RPBE on r2SCAN geometries predicts that the recoil ejection of O from the surface of chlorinated monoclinic HfO2(-111), with 2.3 terminal Cl and 6.9 bridging Cl per nm² (kick along the outward normal to the O atom, which has 3 O-Hf bonds to the surface and lies 2.20 Å below the highest atom, 1.31 nm² cell at 0 K) (remark: not checked against measurements) has an unrelaxed binding energy of O (cost of removal as a neutral atom, all atoms fixed) of 8.32 eV.